Computed values

crystal  space group  functional  remark  result
Zn₃S₂Se  No. 160  PBEsol on HSE06 bands+SOC  -  isotropically averaged electron mobility μe at 300 K 473.7 cm² V⁻¹ s⁻¹; mobility of electrons within the basal plane at T = 300 K 468.9 cm² V⁻¹ s⁻¹; mobility of electrons parallel to the c axis at T = 300 K 483.1 cm² V⁻¹ s⁻¹; average electron mobility in the strained plane at 300 K 468.9 cm² V⁻¹ s⁻¹; out-of-plane electron mobility at 300 K under in-plane strain 483.1 cm² V⁻¹ s⁻¹; 300 K hole mobility μp, avg. over crystal directions 51.19 cm² V⁻¹ s⁻¹
W3Mo3Al2  R32  DFT-HSE06  without LO-TO splitting  highest Γ-point phonon frequency 360 1/cm